Simulation summary

* a bilayer of MoSiGeN4 (N-Si-N-Mo-N-Ge-N from the bottom) on WSi2N4 with its upper layer shifted 7/12 of the cell's long diagonal from AbBcBbA AcCbCcA stacking, sites lettered from the bottom, anions in capitals, strained to a common lattice, AbBcBbA BaAcAaB is at 1/3: r2SCAN+rVV10 (remark: not checked against measurements) relative energy with respect to AbBcBbA BaAcAaB stacking 44.82 meV per unit cell, interlayer distance between facing atomic planes 3.134 Å, Δφ (electrostatic potential in vacuum, above minus below) -577.4 mV